RbIrSe2 [R3m]; M11; calculated energy band gap: 6.29 eV
Co3InN [Pm-3m]; AM05+U; volume per atom: 10.8 Å³ per atom
ZrGaAl2 [I4/mmm]; DFT-PBEsol; density of states within about 0.2 eV of the Fermi energy: 0.310 states/eV per atom; average Fermi velocity: 6.668 10⁵ m/s
calcium fluoroberyllate [I41/a], +3.6% shear, axes [110] and [001]; DFT-PBEsol; strain-induced change in total energy: 1.909 meV/atom; stress in shear: 1.574 GPa
Li2SnPbBr6 [Pm]; SevenNet-0 (machine-learned potential); highest Gamma-point phonon wavenumber of the calculated cell: 315.2 cm-1; excess enthalpy over a mechanical mixture of P21/m LiSnBr3 and P21/m LiPbBr3: -0.133 meV/atom
In2GaAlSb4 [I-4]; PET-MAD-S 1.6 (machine-learned potential); volume per atom: 32.0 Å³ per atom
Ba2CuNiO4 [C2/m], under biaxial strain of -3% in the (001) plane; DFT-HSE06; volume per atom: 15.3 Å³ per atom
MgCdZn2TeS3 [Cm]; DFT-PBEsol; bulk modulus B_0: 59 GPa
Zr2Ga [I4/mcm]; DFT-PBEsol (remark: without LO-TO splitting); top zone-centre optical mode: 236 cm-1
CsSrBiBr6 [P312], under biaxial strain of +1.6% in the (11-20) plane; DFT-HSE06; calculated direct gap E_g,dir: 4.527 eV
Ga2NSb [Pmc21], -1.2% uniaxial strain parallel to [100]; DFT-r2SCAN (remark: without LO-TO splitting); top zone-centre optical mode: 560 cm-1
HgZn4SSe4 [R3m]; WC; calculated energy band gap: 0.28 eV